crystal & symmetry & system & method & remark & result \\
\hline
Cr₃Au₅ & No. 65 & external pressure of 6 GPa & HSE & not the ground state & electronic density of states near the Fermi level (within about 0.2 eV) 0.272 states/eV per atom; spin polarisation of the electronic states near the Fermi level -4.52 %; largest atomic spin magnetic moment 4.137 μ_B \\
PdTeO₃ & No. 11 & biaxially strained by +1% in the (001) plane & N12 & - & strong-absorption onset (α = 10 μm⁻¹) 1.756 eV; reflectivity at 589 nm 25.87 %; 589 nm refractive index 2.828; imaginary part of the refractive index at 589 nm 0.779; 193 nm refractive index 1.824; imaginary part of the refractive index at 193 nm 1.491 \\